Simulation summary

- fluorinated monoclinic HfO2(-111), with 18.3 F per nm², one impact of a neutral 5 eV H atom, incident along the normal, aimed at a point 0.1 Å from the highest Hf atom, on a line that passes 0.54 Å from F 1.8 Å above the top and 0.10 Å from Hf at the top, slab at 0 K, depths below the host's highest atom, negative above it: r²SCAN molecular dynamics (remark: the total energy wasn't well conserved; one trajectory, not a mean) kinetic energy (KE) of the bombarding particle after 0.3 fs 5.01 eV, kinetic energy (KE) of the bombarding particle after 2.3 fs 4.97 eV, kinetic energy (KE) of the bombarding particle after 4.4 fs 4.62 eV, kinetic energy (KE) of the bombarding particle after 6.6 fs 3.69 eV, kinetic energy (KE) of the bombarding particle after 8.4 fs 2.24 eV, kinetic energy (KE) of the bombarding particle after 9.3 fs 2.69 eV
- graphite (0001) substrate, one impact of a neutral 5 eV Ar atom, incident at 45° from the normal, on a line that passes 2.00 Å from C at the top and 1.01 Å from C at the top, slab at 0 K, depths below the host's highest atom, negative above it: r²SCAN molecular dynamics (remark: the total energy wasn't well conserved; one trajectory, not a mean) kinetic energy (KE) of the bombarding particle after 80.6 fs 2.57 eV, kinetic energy (KE) of the bombarding particle after 98.8 fs 2.72 eV, kinetic energy (KE) of the bombarding particle after 117 fs 2.79 eV, kinetic energy (KE) of the bombarding particle after 135.2 fs 2.80 eV, kinetic energy (KE) of the bombarding particle after 153.3 fs 2.80 eV
- bare (111) face of Pt, one impact of a neutral 6.8 eV Xe atom, incident at 30° from the normal, on a line that passes 1.00 Å from Pt at the top and 1.90 Å from Pt at the top, slab at 0 K, depths below the host's highest atom, negative above it: r²SCAN molecular dynamics (remark: one trajectory, not a mean) kinetic energy (KE) of the bombarding particle after 118.4 fs 1.27 eV, kinetic energy (KE) of the bombarding particle after 160.4 fs 1.85 eV, kinetic energy (KE) of the bombarding particle after 196.4 fs 2.12 eV, kinetic energy (KE) of the bombarding particle after 232.4 fs 2.19 eV, kinetic energy (KE) of the bombarding particle after 304.4 fs 2.13 eV, kinetic energy (KE) of the bombarding particle after 340.4 fs 2.10 eV
- bare W(110), one impact of a neutral 25 eV Cl atom, incident along the normal, aimed at a point 0.1 Å from the highest W atom, on a line that passes 0.10 Å from W at the top and 1.48 Å from W 2.1 Å below the top, slab at 0 K, depths below the host's highest atom, negative above it: r²SCAN molecular dynamics (remark: one trajectory, not a mean) kinetic energy (KE) of the bombarding particle after 0.7 fs 26.63 eV, kinetic energy (KE) of the bombarding particle after 5.9 fs 27.65 eV, kinetic energy (KE) of the bombarding particle after 11 fs 28.30 eV, kinetic energy (KE) of the bombarding particle after 16.3 fs 19.91 eV, kinetic energy (KE) of the bombarding particle after 20.4 fs 0.85 eV, kinetic energy (KE) of the bombarding particle after 27.4 fs 13.92 eV